formula; space group; theory; mean atomic volume [Å³ per atom]
monoclinic SrMg31Ru32P32; #8; DFT (r2SCAN); 14.7
hexagonal Ba4Nb2O9; #176; hybrid DFT (HSE06); 17.6